DFT results

Crystal, Symmetry, System, Functional, Remark, Result
N/Ti-terminated TiN(100) with adsorbed COOH, -, -, rev-vdW-DF2, -, "Bader charge on the adsorbate (net) -0.68 e; ΔWF on adsorption, 1.07 nm² per adsorbate 0.24 eV; highest harmonic vibrational frequency of the adsorbate 3422 cm^-1"
polar Pca2₁ phase of HfO2 with 6.25 cat.% Si, -, "polar-phase (001) in-plane lattice, ε∥ = 0%, this phase in its lowest-energy epitaxial orientation, single quasirandom Hf30Si2O64 supercell", HSE06 on r2SCAN+rVV10 geometries, not checked against measurements, ΔE relative to the polar Pca2_1 film 0.0 meV per formula unit
"Cd–Hg pair (neutral atoms, isolated)", -, "pair potential normalized to the Coulomb repulsion of the bare nuclei, lowest electronic state obtained", scalar-relativistic r2SCAN, not checked against measurements, V(r)/[Z₁Z₂e²/(4πε₀r)] at a separation of 0.4 Å 0.0611; V(r)/[Z₁Z₂e²/(4πε₀r)] at a separation of 0.45 Å 0.0480; V(r)/[Z₁Z₂e²/(4πε₀r)] at a separation of 0.5 Å 0.0384; V(r)/[Z₁Z₂e²/(4πε₀r)] at a separation of 0.6 Å 0.0257; V(r)/[Z₁Z₂e²/(4πε₀r)] at a separation of 0.7 Å 0.0174; V(r)/[Z₁Z₂e²/(4πε₀r)] at a separation of 0.8 Å 0.0118
cubic Zr3Al, Pm-3m, V_{Zr} center, RPBE + dilute-defect thermodynamics, the same calculation in r2SCAN missed its lab check on diffusion in compounds, Arrhenius formation energy at 300 °C at exact stoichiometry 1.96 eV; Arrhenius formation energy at 300 °C in Al-rich material (0.2 at.% excess Al) 1.76 eV; Arrhenius formation energy at 300 °C in Zr-rich material (0.2 at.% excess Zr) 2.16 eV
O interstitial in a TiN(001)/amorphous HfO2/TiN(001) stack with 5.2 additional O per nm², -, "distance 4.3 Å to the electrode's outermost atomic plane, interface 1, in the a-HfO2 layer, 8.6×10¹³ cm⁻²", LAK, one site in one model; includes a wider rearrangement of the stack; only one void was searched; not checked against measurements, "formation energy with EF at the electrode Fermi level, relative to O2 molecules -1.99 eV"
free-standing (100) slab of cubic (Fm-3m) HfO2 with 8 cation layers, -, "pristine surface, fixed symmetry", HSE06 on r2SCAN+rVV10 geometries, not checked against measurements; keeps its phase only while its symmetry is held, surface energy (mean of both faces) 2.51 J/m^2; relative energy with the bulk monoclinic (P21/c) phase set to zero 735.1 meV per cation; magnitude of the vacuum-level step across the film 0.00 eV
gaseous 4-MeOC6H4NH2⁺, -, "doublet, cation of: 4-methoxyaniline", ωB97X-D3(BJ), -, zero-point vibrational energy (ZPVE) 4.143 eV
the gas-phase reaction Ge(thd)2 → Ge(thd) + thd, -, "thd: 2,2,6,6-tetramethyl-3,5-heptanedionato", a collision-limit estimate on ωB97M(2)//PBE0-D3(BJ), not checked against measurements, log10 of the upper limit to the high-pressure-limit rate constant (s⁻¹) at 200 °C -19.3; log10 of the upper limit to the high-pressure-limit rate constant (s⁻¹) at 300 °C -12.1; log10 of the upper limit to the high-pressure-limit rate constant (s⁻¹) at 400 °C -7.1
SiMe3Cl adsorbed on bare hexagonal La2O3(0001), -, "coverage 0.83 per nm², reacted: split into SiC3H9 (on O) and Cl (on La), 1 Si-Cl bond opened", HSE06-D3//r2SCAN+rVV10, not checked against measurements; other products may be lower, adsorption energy of the reacted state relative to the gas-phase molecule (negative if exothermic) -2.69 eV
"Al0.75Sc0.25N, layered hexagonal, buckling suppressed by constraint, Y dopant on 16.7% of cation sites", -, "epitaxially strained to the (0001) plane of the wurtzite phase at -1% biaxial strain, single Al28Sc12Y8N48 SQS", LDA, not checked against measurements, lattice constant a 3.301 angstrom; c-axis lattice parameter 4.556 angstrom
Ge (germanium), -, "Si_{Ge} center, at the experimental lattice parameters, charge state 0", r2SCAN, such values missed their lab check; one k-point can split like atoms by about 0.3 eV, "initial-state Ge 2p core-level binding-energy shift relative to the perfect crystal, averaged over 4 atoms 2.4 Å from the defect center -0.03 eV; initial-state Ge 2p core-level binding-energy shift relative to the perfect crystal, averaged over 11 atoms 4.0 Å from the defect center 0.01 eV"
"bare Si(100), with buckled dimers (p(2×2))", -, "C atom (in C3H10NSi; bonded to 3 H and Si; one of 3 alike) of reacted SiMe3(NHSiMe3) (split into C3H9Si (on Si) and C3H10NSi (on Si)), coverage 0.85 per nm²", HSE06 ΔSCF on r2SCAN+rVV10 geometries, "its lab check passed, but had no case like this; other products may be lower", "C 1s binding energy (referenced to the vacuum level of the adsorbate-free surface, calibrated to one measured line) 288.88 eV"
"Si0.5Ge0.5(100)-(2×1) bearing one H on each dimer atom, following adsorption of 2.4 HCl per square nanometre", -, 1.23 nm² supercell, r2SCAN+rVV10, "a rebuilt layer, which a real surface needn't reach; one random arrangement of the alloy", mean net atomic charge (Bader) of added Cl with 1 Si neighbors -0.77 e; mean Cl-Si bond length for added Cl bonded to 1 Si 2.051 angstrom
AlN (aluminum nitride), -, "Ge_{Al} center, charge -1, atom: N with 3 Al at 1.86 to 1.88 Å and 1 Ge at 2.02 Å, 2.0 Å from the defect", r2SCAN ΔSCF, such values missed their lab check, N 1s BE shift vs. pristine crystal -0.72 eV; initial-state N 1s binding-energy shift with respect to the pristine crystal -0.31 eV; screening contribution to the N 1s binding-energy shift with respect to the pristine crystal -0.41 eV
MgAl2O4 spinel, Fd-3m, Hf on Al's site, DD-RSH-CAM, -, "shortest Hf–O separation, defect charge -2 2.21 angstrom; hafnium displacement from the lattice site in the -2 charge state 0.31 angstrom"
gas-phase dissociation GaBr3(SMe2)⁻ (in loosely held pieces) → GaBr3⁻ + Me2S, -, -, ωB97M-V//ωB97X-D3(BJ), not checked against measurements, dissociation energy at 0 K 0.27 eV
tetragonal TiO2 (titanium dioxide), P4_2/mnm, "(1 1 0) facet, tetragonal rutile structure, 16.3 Å slab cleaved where the atomic layers lie 0.71 Å apart, both surfaces ending in O, optimized (1×1) geometry, Ti site 1.06 Å inward from the outermost surface atom", r2SCAN, may depend on the slab's thickness, vertical shift from the bulk lattice site (positive towards the vacuum) 0.19 angstrom; in-plane displacement from the bulk position 0.01 angstrom; partial charge from Bader analysis 2.33 e; nearest Ti–O separation 1.819 angstrom
cubic CoSi (cobalt monosilicide), P2_13, "isolated [111] nanowire with a diameter of 0.42 nm, made, wire stoichiometry Co5Si5, 10 atoms in the 1D unit cell, temperature 300 K, axial current flow", RPBE on rescaled r2SCAN geometries, not checked against measurements; partly reconstructed from the ideal cut; a lower magnetic state may have been missed, Sharvin conductance at a Fermi-level offset of -0.2 eV 1.37 G₀; Sharvin conductance at a Fermi-level offset of -0.1 eV 0.948 G₀; Sharvin conductance at a Fermi-level offset of +0.1 eV 1.28 G₀; Sharvin conductance at a Fermi-level offset of +0.2 eV 1.94 G₀
"O vacancy filled by one H in amorphous In-Ga-Zn oxide, In:Ga:Zn atomic ratio 10:1:1", -, -, DD-PBE0, "a learned potential made the glass; not checked against measurements; leaves out sites that trap nothing; some of its traps are shallow in r2SCAN, and may ionise in a larger cell", "std. dev. of the charge-state transition level ε(+1/-1) over sites 0.35 eV; standard deviation of the (+1/-1) charge transition level over sites, after any downhill hop in each charge state 0.31 eV"
a Ga dangling bond (backed by three N) near the interface of SiO2 on the polar faces of GaN, -, "0.7 Å into the GaN from interface 1, the Ga face, (0001), of GaN against SiO2, total charge 0, reaction: Ga-H + H2O → Ga-OH + H2", HISS, one path at one site in one model; the molecule starts bonded to another atom; an end point may not be fully relaxed; the path dips below its end; not checked against measurements, EFS − EIS 2.40 eV
amorphous Ta2O5 with 4.7 OH per nm², -, "reaction O-H* + MoO2Cl2 → O-MoO2Cl* + HCl at a full inhibitor layer of butanethiol (bound by BuSH + OH* → C4H9S* + H2O; 3.1 per nm²), 1.27 nm² cell, gas at 10 Pa", transition-state theory on r2SCAN+rVV10, not checked against measurements; one patch of a glass that a learned potential made; the slab has a lower form; with estimated vibrations, "log₁₀ of the Arrhenius prefactor for the surface reaction starting from the adsorbed state, in s⁻¹, at 400 °C 13.2; log10(k/s⁻¹) from the adsorbed state at 400 °C 6.0"
polar orthorhombic (Pca21) ZrO2 with Gd on 6.25% of the cation sites and Ta on 6.25% of the cation sites, -, "stress-free, one quasi-random Zr28Gd2Ta2O64 cell", r2SCAN, not checked against measurements; 4f levels left out, theoretical Eg (counting any defect levels) 4.16 eV
H interstitial near the HfO2–Si(001) interface, -, "7.9 Å into the Si from interface 2, the lower (001) face of Si against HfO2, bonded to 2 Si at charge +1, bonded to 1 Si at charge -1", HSE06, one site in one model; a metastable level; this method missed its lab check; includes rebonding, vertical charge transition level above the Si VBM (charge -1 → 0) 0.32 eV; relaxation energy after the vertical transition from charge -1 to 0 0.39 eV; ΔQ = (Σ mi ΔR_i²)^½ between charge states 0 and -1 5.3 amu^½ Å
(111) surface of CaF2, -, "reaction Ca* + 2 F* + 2 HCl(g) → Ca vacancy + CaCl2(g) + 2 HF(g) at a top Ca atom (originally bonded to 7 F), 1.52 nm² supercell", HSE06-D3(BJ)//r2SCAN+rVV10, r2SCAN+rVV10 missed its lab check on which materials etch, ΔE_overall per atom removed 5.86 eV
supported Ir_4 cluster on bare β-phase Si3N4(0001), -, "most stable structure located, not reacted with the substrate", PBEsol, "the same calculation in r2SCAN+rVV10 missed its lab check; the surface is metastable, as it has a lower form", island binding energy per atom with respect to well-separated adatoms (> 0 if bound) 0.15 eV; energy cost of splitting off one atom as an isolated adatom -0.31 eV; energy per metal atom referenced to the bulk phase of the metal 1.36 eV; binding energy per atom relative to free atoms (positive = bound) 7.01 eV; energy required to break up into separate 2- and 2-atom clusters on the surface -0.70 eV
OH-terminated α-quartz SiO2(0001) with 9.7 OH nm⁻² as geminal silanols, -, "Si atom (in C3H9Si; bonded to 3 C, and to O of the surface) of the adsorbed product of the step O-H* + SiMe3(NMe2) → O-SiMe3* + HNMe2, surface coverage 0.70 nm⁻²", HSE06 ΔSCF on r2SCAN+rVV10 geometries, not checked against measurements; the product may have lower forms, Si 2p3/2 core-electron binding energy shift (ΔCEBE) from Si attached to N and 3 C in an isolated Me3SiNMe2 molecule 0.71 eV
the gas-phase addition OsO4 + Si2H6 → OsO2(SiH3O)2, -, -, CCSD(T)//ωB97X-D3(BJ), "not checked against measurements; its basis overbinds saddles with such heavy atoms, so the barrier is probably too low", ΔH‡(298 K) relative to separated reactants on the singlet surface 68.4 kJ/mol
amorphous InGaZnO4, -, "O atom (bonded to 2 In, 1 Ga and 1 Zn; 3.62 Å from the defect) at interstitial H (charge -1; as a hydroxyl; nearest metals Zn at 2.4 Å, Ga at 2.5 Å, Ga at 2.7 Å, Zn at 2.9 Å and Zn at 2.9 Å)", HSE06 on r2SCAN geometries, "such values missed their lab check; a learned potential made the glass; it may ionize in a larger cell; metals trap two of the electrons, and in HSE06 such forms are almost never as stable as charge +1", ¹⁷O quadrupole coupling C_Q (eQV_zz/h) 3.57 MHz
cubic TiC (titanium carbide), Fm-3m, Si_{i} center, r2SCAN, -, Si Bader charge 2.58 e; Si magnetic moment 0.0 μB; defect relaxation volume 17.8 Å³; nearest Si–C separation 1.83 angstrom; nearest Si–Ti separation 2.25 angstrom
"amorphous mixed oxide of indium, gallium and zinc in the atomic proportions 1:4:1", -, "O atom (bonded to 2 Ga and 1 Zn at 1.80 to 1.99 Å), pristine, quenched model 1", r2SCAN, such values missed their lab check; a learned potential made the glass, ¹⁷O quadrupole coupling C_Q (eQV_zz/h) 4.78 MHz; η (EFG) 0.67
orthorhombic Si2N2O (disilicon dinitride oxide), Cmc2_1, "V_{Si}-V_{O} associate, charge -3, spin 1/2, about C1 symmetry, nucleus: O with 2 Si at 1.63 Å, 3.75 Å from the atom with the most spin", HSE06, -, smallest-magnitude principal value of the ¹⁷O hyperfine tensor -4.05 MHz; ¹⁷O HFC principal value Aii (second largest in magnitude) -4.16 MHz; ¹⁷O A-tensor eigenvalue of largest magnitude -5.13 MHz; core-polarisation term of the isotropic ¹⁷O HFCC 0.12 MHz
cubic Mo (molybdenum), Im-3m, "F_{i} center, lowest-energy site, F coordinated by 4 Mo, relative to gas-phase F2", r2SCAN, not checked against measurements, dissolution energy neglecting zero-point vibrations 1.43 eV; E_sol (with ZPE) 1.49 eV